Calculated properties

1. K5RbBr6 (Cm): r2SCAN bulk modulus 15 GPa
2. MgAl2SnO6 (R3): PBEsol bulk modulus 194 GPa
3. TaTi2WMo2 (P4/mmm): MACE-MPA-0 (machine-learned potential) bulk modulus 167 GPa
4. AgSbO2 (P21/m): r2SCAN bulk modulus 35 GPa
5. Ti4FeZn (P4/mmm): PBEsol bulk modulus 140 GPa
6. La3YPtCu3 (Pmm2): MACE-MPA-0 (machine-learned potential) bulk modulus 50 GPa
7. La3IrPd2Sn3 (P-62m): PET-OMat-S (machine-learned potential) bulk modulus 86 GPa
8. Ti3Ru3IrPt2Sn3 (Imm2): r2SCAN bulk modulus 214 GPa
9. KTlSe2 (I4/mcm): HSE06 bulk modulus 20 GPa
10. InSbSe (Cm): PET-OMat-S+D3(BJ) (machine-learned potential) bulk modulus 20 GPa
11. Sc3CuO (Cmcm): MACE-MPA-0 (machine-learned potential) bulk modulus 98 GPa
12. Rb2ReBr6 (Fm-3m): PBEsol (remark: not the ground state) bulk modulus 13 GPa
13. NbMo5 (C2/m): PBEsol bulk modulus 264 GPa
14. Na2LiBa3SbBi2 (Amm2): PBEsol bulk modulus 27 GPa
15. RhCu6Ag2 (Imm2): PBEsol bulk modulus 164 GPa
16. NbIr8 (I4/mmm): MACE-MPA-0 (machine-learned potential) bulk modulus 378 GPa